Computed values

Calculations on HgZnSeTe (P3m1) with r2SCAN meta-GGA yield a lowest optical phonon at the zone centre (negative if imaginary) of 13.45 cm⁻¹. Calculations on NbRh3In2 (P4/mmm) with HSE03 yield a lowest optical phonon at the zone centre (negative if imaginary) of 80.07 cm⁻¹. With PET-OMAD-S (machine-learned potential), we obtain for In3GaAsPSb2 (Cm) a lowest optical phonon at the zone centre (negative if imaginary) of 34.94 cm⁻¹. Calculations on PbSc2RuO6 (R3) (+2% biaxial strain in the (0001) plane) with r2SCAN meta-GGA yield a lowest optical phonon at the zone centre (negative if imaginary) of -302.5 cm⁻¹.